We ran PBEsol on rescaled r2SCAN geometries on P(i) in Al3Ni2 (space group P-3m1) (most stable site, P taken from P2 gas) (remark: not checked against measurements) and found that its solution energy E_sol excluding zero-point energy is -0.51 eV and its solution energy including r2SCAN zero-point energy is -0.48 eV.